Calculated properties

| Compound | Case | Functional | Remark | Result |
|---|---|---|---|---|
| amorphous oxide with a metal composition of In:Ga:Zn = 5:1:3 | O atom (of those within 4 Å) whose 1s level changes most at an O vacancy (charge +2) | LAK ΔSCF on r2SCAN geometries | not checked against measurements; a learned potential made the glass; without the cell's charged background, about 0.2 eV higher per unit of positive charge; some sites aren't minima in HSE06; some sites include a lasting rearrangement of the glass | O 1s BE shift vs. the defect-free film's O mean (average of 27 sites) 0.21 eV; shift in O 1s core-electron binding energy (ΔCEBE) from the O average of the film without defects, minimum of 27 sites -0.76 eV; highest of 27 site-resolved oxygen 1s binding-energy shifts, with the oxygen mean in the defect-free film taken as zero 1.07 eV; O 1s core-level binding energy shift relative to the O average in the defect-free film, averaged over the 6 sites bonded to 2 In and 2 Zn 0.43 eV; O 1s core-level binding energy shift relative to the O average in the defect-free film, averaged over the 5 sites bonded to 3 In and 1 Zn 0.39 eV |
| a-HfO2 on a-SiO2 | O atom (bonded to 2 Si at 1.67 to 1.71 Å and 1 Hf at 2.44 Å; 3.2 Å from the defect's centre; 1.5 Å into the amorphous SiO2 from the interface) at interstitial H (charge +1; 0.1 Å into the amorphous SiO2 from the interface) in a stack | PBEsol ΔSCF on HSE06 geometries | atoms' shifts narrowly missed their lab check; one small model of the interface; includes this model's interface dipole | O 1s chemical shift from the average binding energy in the bulk-like region of the amorphous HfO2 in the absence of the defect 2.49 eV; initial-state (IS) core-level shift ΔEIS of O 1s, with the mean binding energy inside the defect-free amorphous HfO2 taken as zero 1.53 eV; core-hole relaxation contribution to the O 1s chemical shift vs. the defect-free a-HfO2 interior average 0.96 eV |
| aluminum nitride (AlN) | Ca atom occupying an Al lattice site adjacent to an O atom occupying a N lattice site, charge 0, atom: O with 3 Al at 1.86 to 1.88 Å and 1 Ca at 2.21 Å, part of the defect | r2SCAN ΔSCF | such values missed their lab check | O 1s core-level binding energy shift relative to substitutional O on the N site in charge state +1 -1.08 eV; initial-state contribution to the O 1s core-level shift relative to substitutional O on the N site in charge state +1 -1.27 eV; core-hole screening contribution to the O 1s binding-energy shift with respect to substitutional O_N with charge +1 0.19 eV |
| (001) silicon with ZrO2 over an interlayer of SiO2 | O atom (bonded to 2 Si at 1.61 to 1.70 Å with an angle of 160°; 1.7 Å from the defect's centre; at the Si/SiO2 interface at the channel's lower face) at a Si dangling bond (backed by two Si and one O) (charge -1; 0.1 Å into the Si from the Si/SiO2 interface at the channel's lower face) in a stack | HSE06 ΔSCF | atoms' shifts narrowly missed their lab check; one small model of the interface | O 1s XPS peak shift on the binding-energy scale, measured from the mean position inside the defect-free amorphous SiO2 covering the top of the channel -2.25 eV |
| Ga2O3 (amorphous) | O atom (neighbours Ga at 1.83 Å (which has 4 O), Ga at 1.85 Å (4 O), Ga at 1.85 Å (4 O)), defect-free, melt-quenched sample 8 | LAK ΔSCF on r2SCAN geometries | not checked against measurements; a learned potential made the glass | O 1s BE shift vs. mean O BE of the defect-free film 0.64 eV |
| pristine (001) facet of C54-type TiSi2 | O atom (bonded to C, and to Si and Ti of the surface; one of 2 alike) of intact adsorbed Mo(CO)6, adsorbed at an areal density of 0.64/nm² | r2SCAN ΔSCF on r2SCAN+rVV10 geometries | not checked against measurements; the thin slab distorts; the surface is metastable, as it has a lower form; at best metastable, as a reacted form is lower | O 1s XPS chemical shift (work function of the adsorbate-free surface added) from O bound to C in gas-phase molybdenum hexacarbonyl -4.33 eV; initial-state part of the O 1s shift (relative to O bonded to C in gaseous hexacarbonylmolybdenum, after adding the adsorbate-free surface's work function) -1.58 eV; final-state (screening) part of the O 1s shift (relative to O bonded to C in gaseous hexacarbonylmolybdenum, after adding the adsorbate-free surface's work function) -2.75 eV |
| (110) silicon with HfO2 over an interlayer of SiO2 | O atom (bonded to 1 Si at 1.62 Å and 1 Hf at 1.95 Å with an angle of 144°; 4.9 Å from the defect's centre; 2.0 Å into the amorphous SiO2 from the SiO2/HfO2 interface nearest the channel's upper face) at an O vacancy (charge 0; 0.6 Å into the amorphous SiO2 from the SiO2/HfO2 interface nearest the channel's upper face) in a stack | r2SCAN ΔSCF on HSE06 geometries | atoms' shifts narrowly missed their lab check; one small model of the interface | O 1s XPS peak shift on the binding-energy scale, measured from the mean position inside the defect-free amorphous SiO2 covering the top of the channel -1.12 eV |
| HfO2/Si(001) stack | O atom (bonded to 1 Si at 1.64 Å and 1 Sb at 2.02 Å with an angle of 144°; bonded to the added Sb; 0.3 Å into the amorphous HfO2 from the interface) at a Si dangling bond (backed by two Si and one O) with Sb in place of the Si (charge 0; 0.1 Å into the Si from the interface) in a stack | HSE06 ΔSCF | atoms' shifts narrowly missed their lab check; one small model of the interface | O 1s chemical shift from the average binding energy in the bulk-like region of the amorphous HfO2 in the absence of the defect 0.21 eV |
| dried a-SiO2 with strained, exposed Si atoms and 1.4 free OH groups per nm² | O atom (bonded to S) of intact adsorbed MeSO3H, adsorbed at an areal density of 0.69/nm² | HSE06 ΔSCF on r2SCAN+rVV10 geometries | not checked against measurements; one small patch, and a learned potential made the glass; the surface is metastable, as it has a lower form; at best metastable, as a reacted form is lower | core-level O 1s binding-energy shift (relative to O bonded to S in gaseous MeSO3H, 1.43 Å from its heavy neighbour) 0.52 eV |
| amorphous In-Ga-Zn oxide (In:Ga:Zn = 1:1:2) | O atom (of a hydroxyl; neighbours Ga at 1.85 Å (which has 4 O), Zn at 1.97 Å (4 O); H at 0.996 Å; 1.0 Å from the defect) at interstitial H (charge -1; as a hydroxyl; nearest metals Ga at 2.3 Å, Zn at 2.5 Å, Ga at 2.5 Å, Ga at 2.8 Å and Zn at 3.0 Å) | LAK ΔSCF on r2SCAN geometries | a learned potential made the glass; metals trap two of the electrons, and in HSE06 such forms are almost never as stable as charge +1; includes a lasting rearrangement of the glass; without the cell's charged background, about 0.2 eV higher per unit of positive charge | O 1s BE shift vs. mean O BE of the defect-free film 1.25 eV |
| orthorhombic Hf0.5Zr0.5O2(100) slab supported on non-crystalline SiO2 | O atom (bonded to 1 Si at 1.61 Å and 1 Hf at 2.15 Å with an angle of 125°; 6.3 Å from the defect's centre; 0.7 Å into the amorphous SiO2 from the interface) at interstitial H (charge -1; 0.4 Å into the amorphous SiO2 from the interface) in a stack | r2SCAN ΔSCF on HSE06 geometries | atoms' shifts narrowly missed their lab check; one small model of the interface; the alloy is an ordered stand-in; includes this model's interface dipole | O 1s core-level binding-energy shift relative to the mean line inside the defect-free orthorhombic Hf0.5Zr0.5O2 -0.44 eV |
| Al2O3 (amorphous) on Ga2O3(-201) (β phase) | O atom (bonded to 3 Al at 1.78 to 1.93 Å; 2.3 Å from the defect's centre; 4.6 Å into the amorphous Al2O3 from the other interface) at an O vacancy (charge 0; 5.4 Å into the amorphous Al2O3 from the interface) in a stack | PBEsol ΔSCF on HSE06 geometries | atoms' shifts narrowly missed their lab check; one small model of the interface; the glass has partly ordered; includes this model's interface dipole | O 1s CLS vs. the mean O 1s line in pristine β-Ga2O3 -0.49 eV; initial-state part of the O 1s shift (relative to the mean line inside the β-Ga2O3 without the defect) -1.19 eV; final-state (screening) part of the O 1s shift (relative to the mean line inside the β-Ga2O3 without the defect) 0.70 eV |